ordered Ge0.5Si0.5O2(100) surface (space group Cmmm), 6.1 Å film | MACE-MPA-0 (machine-learned potential) | specific surface energy 0.93 J/m²
magnesium silicon phosphide(010) surface (space group Pna21), 4.0 Å film | DFT (PBE) | specific surface energy 0.61 J/m²
PdPtSbSn(11-20) surface (space group P3m1), 6.2 Å film | DFT (PBE) (remark: doubtful: it includes the strain energy of another functional's geometry) | specific surface energy 0.89 J/m²
ordered Mg0.5Cd0.5Te(11-20) surface (space group R3m), 11.4 Å film | PBEsol+D3(BJ) (remark: doubtful: it includes the strain energy of another functional's geometry) | specific surface energy 0.51 J/m²
tantalum diphosphide(100) surface (space group C2/m), 15.4 Å film | DFT (PBEsol) | specific surface energy 2.65 J/m²
Ca2N (space group R-3m), (11-20) surface, 10.7 Å film | DFT (PBEsol) | specific surface energy 0.88 J/m²
cesium hexafluorobismuthate(11-20) surface (space group R-3), 12.0 Å film | SevenNet-l3i5 (machine-learned potential) | specific surface energy 0.06 J/m²
HfNbCN (space group R3m), (11-20) surface, 4.8 Å film | DFT (PBE) | specific surface energy 2.94 J/m²
ordered Cd0.5Zn0.5S(11-20) surface (space group P3m1), 3.9 Å film | WC | specific surface energy 0.41 J/m²
bcc indium(001) surface, 9.3 Å film | DFT (PBEsol) | specific surface energy 0.51 J/m² [experiment: In (I4/mmm): mean surface energy 0.63 J/m² (generally measured just below melting point)]
germanium arsenide(100) surface (space group I4mm), 9.3 Å film | WC (remark: doubtful: it includes the strain energy of another functional's geometry) | specific surface energy 0.71 J/m²
InAg3 intermetallic (space group I4/mmm), (100) slab, 6.3 Å film | optB88-vdW | specific surface energy 1.01 J/m²
Ga3Al2P4As(11-20) surface (space group R3m), 7.9 Å film | SevenNet-l3i5 (machine-learned potential) | specific surface energy 0.75 J/m²
ordered Sb2Se1.5Te1.5(010) surface (space group C2/m), 8.3 Å film | PBE+D3(BJ) (remark: doubtful: it includes the strain energy of another functional's geometry) | specific surface energy 0.60 J/m²
lithium beryllium arsenide (LiBeAs) (space group P4/nmm), (100) slab, 5.6 Å film | PET-MAD-S 1.6+D3(BJ) (machine-learned potential) | specific surface energy 0.93 J/m²
Al2CTe(11-20) surface (space group R3m), 12.7 Å film | PBE+D3(BJ) (remark: doubtful: it includes the strain energy of another functional's geometry) | specific surface energy 0.57 J/m²
CuAl5 intermetallic (space group P2/m), (001) slab, 20.0 Å film | DFT-LDA | specific surface energy 0.93 J/m²
Ti3CrCN3(010) surface (space group Cm), 4.5 Å film | r2SCAN meta-GGA (remark: doubtful: it includes the strain energy of another functional's geometry) | specific surface energy 3.24 J/m²
InGaAlSb3 (space group P3m1), (11-20) surface, 6.6 Å film | DFT (PBEsol) | specific surface energy 0.54 J/m²
CuPt-ordered GaP0.5As0.5(11-20) surface, 4.0 Å film | DFT (PBEsol) | specific surface energy 0.71 J/m²
TiSi (space group Cmmm), (010) surface, 12.6 Å film | DFT (PBEsol) (remark: doubtful: it includes the strain energy of another functional's geometry) | specific surface energy 1.49 J/m²
L10 NiFe (space group P4/mmm), (110) surface, 7.0 Å film | MACE-MPA-0 (machine-learned potential) | specific surface energy 2.57 J/m²
silica(100) surface (space group I41/amd), 5.3 Å film | r²SCAN+rVV10 (remark: doubtful: it includes the strain energy of another functional's geometry) | specific surface energy 1.66 J/m² [experiment: SiO2 (phase not stated): mean surface energy 0.287 J/m² (surface free energy in vacuo)]
hafnium tantalum oxide (HfTa2O6) (space group I4/mmm), (100) slab, 3.5 Å film | DFT (PBEsol) | specific surface energy 0.86 J/m²